With DFT (r2SCAN), we obtain for MgAg$_8$Au$_2$ (C2/m) a states at the Fermi level of 0.26 per eV per atom.
With DFT (r2SCAN), we obtain for InRh$_5$S$_8$ (F$\bar{4}$3m) a states at the Fermi level of 0.11 per eV per atom.
Calculations on Ti$_2$Rh$_6$B (Fm$\bar{3}$m) with DFT (r2SCAN) yield a states at the Fermi level of 0.56 per eV per atom.
With DFT (r2SCAN), we obtain for V$_2$W$_3$Cr$_4$ (P$\bar{3}$m1) a states at the Fermi level of 0.48 per eV per atom.